crystal  symmetry  system  functional  remark  result
amorphous HfO₂ with 6.7 OH per 100 Å² of surface  -  (cyclopentadienyl)tris(dimethylamido)hafnium adsorbed on a full inhibitor layer of 1,3-dimethylimidazol-2-ylidene (bound by IMe + H* → C5H9N2*; 0.8 per nm²), 1.19 nm² supercell  HSE06-D3(BJ)//r2SCAN+rVV10  not checked against measurements; it binds more strongly between the inhibitors; one patch of a glass that a learned potential made  molecular adsorption energy (negative if bound) -1.40 eV
coincidence interface of RuAl(110) with Al-terminated α-Al2O3(0001)  -  lattices matched 8:5 by surface cells, in-plane rotation 0°, Al₂O₃ lattice strained to fit by 2.3% and 0.3%  r2SCAN meta-GGA  this method missed its lab check; an idealized interface; a lower structure may exist; the conductor's atoms have changed the termination; the interface was relaxed in a higher electronic state  work of adhesion 1.97 J/m²
Si at the coincidence interface of Cu(111) with Ta-terminated trigonal Ta2N(0001)  -  one solute atom per 0.72 nm², matched at 13:9 surface cells, rotated by 13.9°, Ta2N strained by -1.2% and -1.2%  r2SCAN meta-GGA  not checked against measurements; an idealized interface, with no sites tried inside the Ta2N; the conductor would break within itself first  free-surface segregation energy from a substitutional site in bulk Cu (negative if bound) (solute on the Cu fracture surface) -0.42 eV
clean Cu(111) surface  -  reaction HfCl4 → HfCl3* + Cl* at a full inhibitor layer of acetylacetone (enol) (bound by Hacac → C5H7O2* + ½ H2; 2.7 per nm²), less one molecule per cell,, 1.48 nm² supercell  r2SCAN+rVV10  not checked against measurements  transition-state energy (relative to the separated reactants) -1.34 eV; shift of the transition-state energy by the inhibitor (inhibited less uninhibited surface, each at its best site) -0.23 eV; reaction energy (from the separated reactants to the adsorbed products) -1.47 eV
MgO(100) from a bare start, with 5.7 O per nm² substituted, each by 2 F  -  reaction O(surface) + 2 HF(g) → 2 F(surface) + H2O(g), 1.41 nm² surface cell  rev-vdW-DF2//r2SCAN+rVV10  not checked against measurements; a rebuilt layer, which a real surface needn't reach  mean reaction energy (from zero up to this coverage) -2.15 eV; mean reaction energy (from 2.8 per nm² up to this coverage) -2.30 eV
gaseous Se(OMe)2  -  name: dimethoxoselenium  binary-encounter-Bethe (BEB) theory on Hartree-Fock orbitals with an ωB97M-V threshold  not checked against measurements  total electron-impact ionization cross section at 10 eV 0.285 Å²; total electron-impact ionization cross section at 12 eV 0.714 Å²; total electron-impact ionization cross section at 15 eV 1.72 Å²; total electron-impact ionization cross section at 20 eV 3.98 Å²; total electron-impact ionization cross section at 30 eV 7.76 Å²; total electron-impact ionization cross section at 50 eV 11.1 Å²
the reaction SiClF3* → SiClF2* + F* on NbSi2(10-12)  -  -  non-spin-polarized r2SCAN+rVV10//rev-vdW-DF2 in VASP  the same calculation in rev-vdW-DF2 missed its lab check; these minima needn't be the lowest  forward barrier from the local minimum just before the transition state 0.673 eV; reverse barrier from the local minimum just after the transition state 0.326 eV
bare alpha-Al₂O₃ (0001)  -  I atom (bonded to Al of the surface; one of 2 alike) of reacted SiH2I2 (split into SiH (on O), H (on Al) and 2 × I (on Al)), adsorbed at an areal density of 0.73/nm²  HSE06 ΔSCF on r2SCAN+rVV10 geometries  not checked against measurements; other products may be lower  core-level I 3d5/2 binding-energy shift (relative to I bonded to Si in gaseous SiH2I2) -3.00 eV
H-terminated Ge(100)-(2×1) (one H per dimer atom)  -  etch step (*Ge)GeF3 + HF(g) + HF(g) → *GeH + GeF4(g) + HF(g) (HF breaking the last Ge-Ge back bond, with a second HF as the proton's relay; once the site has reacted with 2 HF), 1.28 nm² surface cell  r2SCAN+rVV10  this method missed its lab check on barriers; a barrierless path may exist; other bonds change too; the products lie above the transition state; the saddle covers only part of the step  activation barrier (from the adsorbed state) 1.62 eV; transition-state energy (relative to the separated reactants) 0.78 eV
monoclinic (P21/c) Hf0.5Zr0.5O2 with La on 6.25% of the cation sites and compensating vacancies on 1.56% of the O sites  -  clamped to the polar phase's (001) plane at -1% biaxial strain, in its own lowest orientation, one quasi-random Hf15Zr15La2O63 cell  r2SCAN+rVV10  not checked against measurements  energy relative to the polar Pca21 film -5.2 meV per formula unit
low-k organosilicate glass (SiCOH) with a 1:1 CH3:Si ratio (Si₂₂C₂₂O₃₃H₆₆ supercell)  -  reaction Si-O + H2 → Si-H + H-O of one molecule with one Si-O bond, single typical site: bond length 1.64 Å, Si under attack with 2 O and 2 C neighbors, departing O with 2 Si neighbors and a bond angle of 149°  r2SCAN+rVV10  the glass is a bond-switching model  zero-point correction to the energy of the molecule beside the bond before it reacts (relative to the free gas and the empty glass) 0.06 eV; zero-point correction to the transition-state energy (relative to the free gas and the empty glass) 0.10 eV; zero-point correction to the reaction energy (from the free gas and the empty glass) 0.24 eV
reaction Ru(acac)2(CO)2(g) + 2 SiH4(g) → Ru(s) + 2 SiH3OC(CH3)(CHC(CH3)(O))(g) + 1/2 C2H4(g) + CO2(g)  -  acac: acetylacetonate  rev-vdW-DF2  this method missed its lab check, putting depositions too far uphill  electronic reaction energy -0.96 eV; reaction free energy with each gas at 1 bar (200 °C) -1.27 eV; reaction free energy with each gas at 1 bar (300 °C) -1.36 eV; reaction free energy with each gas at 1 bar (400 °C) -1.46 eV
ZrSiO4  I41/amd  vacancy of Zr, charge -3, spin 1/2, about Cs symmetry, nucleus: Si with 4 O at 1.58 to 1.66 Å, 3.24 Å from the atom with the most spin  DD-PBE0 on HSE06 geometries  this charge is never the stable one; the state is in doubt; the isotropic part lacks core polarization  isotropic ²⁹Si hyperfine coupling a 0.58 MHz; axial ²⁹Si hyperfine coupling b (A∥ = a + 2b) -0.36 MHz
Si  -  In-vacancy pair (In_Si–V_Si), total magnetization (μB): 0 for q = +1, 1 for q = 0  HISS  it has rearranged away from the named sites; such barriers missed their lab check, and real ones can be far lower  classical capture barrier from the configuration-coordinate curves (hole capture at charge 0) 1.10 eV; Marcus capture barrier (hole capture at charge 0) 1.03 eV
(111) facet of CaF₂  -  reaction Ca* + 2 F* + 2 HCl(g) → Ca vacancy + CaCl2(g) + 2 HF(g) at a top Ca atom (originally bonded to 7 F), 1.52 nm² surface cell  rev-vdW-DF2//r2SCAN+rVV10  r2SCAN+rVV10 missed its lab check on which materials etch  overall reaction energy per atom removed 5.66 eV
gaseous MgCp(SH)  -  name: (cyclopentadienyl)(sulfanyl)magnesium  binary-encounter-Bethe (BEB) theory on Hartree-Fock orbitals with an ωB97M-V threshold  not checked against measurements  total electron-impact ionization cross section at 10 eV 0.439 Å²; total electron-impact ionization cross section at 12 eV 1.87 Å²; total electron-impact ionization cross section at 15 eV 3.97 Å²; total electron-impact ionization cross section at 20 eV 7.79 Å²; total electron-impact ionization cross section at 30 eV 12.9 Å²; total electron-impact ionization cross section at 50 eV 16.8 Å²
β-Si₃N₄  -  Sb replacing N (Sb_N), 3-coordinate N site, mean N–Si bond length 1.74 Å, spin-only moments 1 μB (charge -1) and 0 μB (charge -2), charge -2 in a higher-lying local minimum  HISS  it has rearranged away from the named sites; one charge is never the lowest (negative U); such values missed their lab check  emission width at 0 K (hole capture at charge -2) 0.80 eV
WOCl₄⁻(g) → WOCl₃(g) + Cl⁻(g)  -  -  ωB97M-V//ωB97X-D3(BJ)  not checked against measurements  dissociation energy at 0 K 3.02 eV
two-atom system of uncharged Li and Hf in free space  -  lowest-energy state found, with respect to the isolated atoms  scalar-relativistic ωB97M-V  not checked against measurements; lacks spin-orbit coupling, which matters here  interaction energy (2.2 Å apart) 0.108 eV; interaction energy (2.4 Å apart) -0.206 eV
cubic Ta  Im3̄m, cubic  substitutional Ge (Ge_Ta)  r2SCAN + defect scattering theory  -  residual resistivity in the dilute limit 5.87 μΩ cm per at.%
gallium antimonide GaSb  -  Mg replacing Ga (Mg_Ga), net charge -1 per defect, number density 1 x 10^20/cm^3, scattering by free charge carriers excluded  r2SCAN + T-matrix and Boltzmann transport  this method missed its lab check on dopants that give free carriers  mean phonon-defect scattering rate from the mass change alone (0.5 THz) 0.0078 ns⁻¹; mean phonon-defect scattering rate from the mass change alone (1 THz) 0.16 ns⁻¹; mean phonon-defect scattering rate from the mass change alone (1.5 THz) 2.1 ns⁻¹; mean phonon-defect scattering rate from the mass change alone (2 THz) 10 ns⁻¹; mean phonon-defect scattering rate from the mass change alone (3 THz) 1.6 ns⁻¹
the gas-phase dissociation MnI(CO)3 → Mn(CO)3 + I  -  -  PBE0-D3(BJ)//ωB97X-D3(BJ)  not checked against measurements; the double hybrid and the other functionals disagree; a ground state's spin is unsure  bond dissociation energy at 0 K 2.72 eV
gas-phase reaction Ca(NMe2)2 → CaH(NMe2) + MeN=CH2  -  -  r2SCAN-D4//PBE0-D3(BJ)  not checked against measurements; the saddle lies below the separated products  activation enthalpy at 298 K (one step) 92.9 kJ/mol
Al(CH₃)I* dissociation to Al(CH₃)* + I* on the (110) face of the γ phase of TiAl, Al-terminated  -  -  RPBE//rev-vdW-DF2  -  activation barrier from the adsorbed reactant 0.03 eV
bulk HfF4  C2/c  etch reaction HfF4(s) + 2 H2(g) → HfH2F2(g) + 2 HF(g)  r2SCAN+rVV10  -  overall reaction energy per atom removed 7.23 eV
aluminum nitride AlN  P6₃mc, hexagonal  ordered alloy with Si substituting for 1 of 8 Al atoms, wurtzite-type, uncharged Al₇SiN₈ cell in space group P3m1, [0001] tensile loading with all other stresses relaxed to zero  r2SCAN meta-GGA  run without spin, though a magnetic state lies lower at the highest stress  distance between the Al-N neighbours that the load stretches most (at 0% tensile strain) 1.907 Å; distance between the Al-N neighbours that the load stretches most (at 1% tensile strain) 1.917 Å; distance between the Al-N neighbours that the load stretches most (at 2.5% tensile strain) 1.935 Å; distance between the Al-N neighbours that the load stretches most (at 5% tensile strain) 1.970 Å; distance between the Al-N neighbours that the load stretches most (at 7.5% tensile strain) 2.016 Å; distance between the Al-N neighbours that the load stretches most (at 10% tensile strain) 2.080 Å
amorphous In-Ga-Zn oxide (In:Ga:Zn = 5:1:6)  -  Zn atom (bonded to 4 O; 2.97 Å from the defect) at an O vacancy holding one H (charge +1; as H on metal; the missing O was bonded to 1 In, 1 Ga and 2 Zn; nearest metals Ga at 1.8 Å, Zn at 2.0 Å, In at 2.1 Å, Zn at 2.7 Å and Zn at 3.0 Å)  r2SCAN meta-GGA  not checked against measurements; a learned potential made the glass; without the cell's charged background, about 0.2 eV higher per unit of positive charge; with the core hole its sign may differ  initial-state Zn 1s binding-energy shift (relative to its element's mean in the defect-free film) 0.09 eV; initial-state Zn 1s binding-energy shift (relative to the same atom without the defect) 0.23 eV
Al(C₂H₅)Cl(ads) → Al(C₂H₅)(ads) + Cl(ads) on Al-terminated θ-phase CuAl₂(001)  -  -  RPBE//rev-vdW-DF2  this method puts whole depositions too far uphill  reaction energy (each species adsorbed separately) 0.18 eV
Ga dangling bond (backed by three N) with added H near the interface of Al2O3 on Al0.25Ga0.75N(0001)  -  0.8 Å into the Al₀.₂₅Ga₀.₇₅N from its (0001) gallium-face interface with Al₂O₃ (interface 1)  HSE06 hybrid DFT  one site in one model; a metastable level; a lower structure may be missing; the passivant doesn't stay bonded at the defect; the defect moves or rebonds away from this site; this method missed its lab check  transition level above valence band of Al0.25Ga0.75N (+2/+1) 2.28 eV; transition level above valence band of Al0.25Ga0.75N (+1/0) 0.75 eV
adsorbed Si(CH₃)₃(N(C(CH₃)(NCH₃))(CH₃)) on the Co(0001) surface  -  -  detailed balance with unit sticking on optB88-vdW//rev-vdW-DF2  the same calculation in rev-vdW-DF2 missed its lab check on binding energies  log10 of the desorption rate constant in s⁻¹ (200 °C) 6.2; log10 of the desorption rate constant in s⁻¹ (300 °C) 8.8; log10 of the desorption rate constant in s⁻¹ (400 °C) 10.6
low-density a-InGaZnO₄ model with ρ = 5.53 g·cm⁻³  -  O atom (of a hydroxyl; neighbours In at 2.13 Å (which has 4 O), In at 2.25 Å (6 O), In at 2.40 Å (6 O); H at 0.978 Å; 0.98 Å from the defect) at an O vacancy holding two H (charge +2; as one H on metal and a hydroxyl; the missing O was bonded to 2 In and 2 Zn; nearest metals In at 1.9 Å, In at 2.1 Å, Zn at 2.4 Å, Zn at 3.1 Å and Ga at 3.6 Å)  HSE06 ΔSCF on r2SCAN geometries  a learned potential made the glass; without the cell's charged background, about 0.2 eV higher per unit of positive charge  core-level O 1s binding-energy shift (relative to its element's mean in the defect-free film) 1.78 eV
aqueous cleavage of the Si-F bond of Si(SiH3)3-F (a cluster model of silicon after a halogen's etch) by water (helped by F⁻)  -  with 3 extra explicit water molecules and 1 M etchant, via a direct route with no adduct, other than the lowest route identified  LC-ωPBE-D3(BJ)/SMD//B3LYP-D4  this method missed its lab check  Gibbs energy barrier at 25 °C (largest rise from the reactants or any minimum reached first) 53.2 kJ/mol